Computed values

We ran LDA on r2SCAN+rVV10 geometries on a free-standing (101) film of 6 cation layers cut from tetragonal (P42/nmc) HfO2 (indexed on a 3.6 × 3.6 × 5.2 Å cell, bare, doped with 1 Ti for Hf per 45 Å² cell, dopants in the outermost cation layer) (remark: not checked against measurements; includes the doped film's leaving its phase) and found that its E_sol vs. TiO₂ (rutile, consumed) and HfO₂ (monoclinic, released) is -0.303 eV per Ti and its change in the vacuum level difference across the slab relative to the undoped slab (surface closer to the dopants minus surface farther away) is 2.18 eV.
We ran LDA on r2SCAN+rVV10 geometries on a freestanding (-111)-oriented monoclinic ZrO₂ (P21/c) thin film with a thickness of 6 cation layers (bare, doped with 1 Ti for Zr per 44 Å² cell, dopants in the outermost cation layer) (remark: not checked against measurements) and found that its E_sol vs. TiO₂ (rutile, consumed) and ZrO₂ (monoclinic, released) is 0.236 eV per Ti and its change in the vacuum level difference across the slab relative to the undoped slab (surface closer to the dopants minus surface farther away) is 0.19 eV.
We ran PBEsol on r2SCAN+rVV10 geometries on a freestanding Hf₀.₅Zr₀.₅O₂ membrane with (100) faces and 6 cation layers, derived from the polar oIII polymorph (Pca2_1) (polar axis c, Hf and Zr in alternate planes, 1×2 cell, bare, doped with 1 Ti for Hf per 51 Å² cell, dopants in the middle layers) (remark: not checked against measurements; the doped film is only metastable) and found that its E_sol vs. TiO₂ (rutile, consumed) and HfO₂ (monoclinic, released) is 0.006 eV per Ti.